{"formula": "a free-standing (011) film of 6 cation layers cut from polar orthorhombic (Pca21) Hf0.5Zr0.5O2", "case": "polar axis c, Hf and Zr in alternate planes, with 1 × (OH⁻ added on the positive face and H⁺ added on the negative face) per 37 Å² cell", "xc": "r²SCAN+rVV10", "remark": "not checked against measurements", "surface energy (mean of both faces, relative to the crystal and free H2O at 0 K) [J/m²]": 1.42, "energy relative to the bulk monoclinic (P21/c) phase and free H2O at 0 K [meV per cation]": 591.4, "energy of the crystal that it was cut from relative to the bulk monoclinic (P21/c) phase [meV per cation]": 38.7, "energy change from the bare film (per pair of charges put on the faces, taking up H2O, negative if favorable) [eV]": -3.248}
{"formula": "formation of [Ru(C6H12NO4)(H2O)2]²⁺ and 4 H2O from [Ru(H2O)6]³⁺ and C6H12NO4⁻ in aqueous solution", "case": "ligand, in any protonation state: bicinate", "xc": "r²SCAN-D4/SMD//B3LYP-D4 with 12 explicit outer waters", "remark": "the same calculation in ωB97M-V/SMD missed its lab check; the method's mean absolute error on like measurements is 1.9 log units", "log10 of the binding constant at 25 °C": 19.6}
{"formula": "methylated amorphous SiO2 (a model of SiOCH), with 2.8 Si-CH3 and 1.4 OH per nm², carrying the product of O-H* + Mo(NtBu)2(NMe2)2 → O-Mo(NtBu)2(NMe2)* + HNMe2", "case": "reaction Mo(NtBu)2(NMe2)* + H2 → MoH(NtBu)2* + HNMe2, 1.45 nm² supercell, gas pressure 10 Pa", "xc": "transition-state theory on rev-vdW-DF2//r²SCAN+rVV10", "remark": "not checked against measurements; one patch of a glass that a learned potential made; the reference surface relaxed to a lower form; the slab may have a lower form", "Arrhenius activation energy of the reaction from the adsorbed state (250 °C) [eV]": 1.33, "log10 of the rate constant of the reaction from the adsorbed state in s⁻¹ (250 °C)": -2.2, "log10 of the reverse rate constant in s⁻¹ (250 °C)": 0.5, "Arrhenius activation energy of desorption of the gaseous product (250 °C) [eV]": 0.88, "log10 of the rate constant of desorption of the gaseous product in s⁻¹ (250 °C)": 9.0, "log10 of the reaction probability per collision (250 °C)": -15.5}
{"formula": "(B, Lu)-codoped w-AlN with B on 8.33% and Lu on 8.33% of cation sites", "case": "zero pressure, one Al40B4Lu4N48 SQS", "xc": "r²SCAN+rVV10", "static permittivity perpendicular to c (at fixed strain)": 8.99, "static permittivity along c (at fixed strain)": 10.52}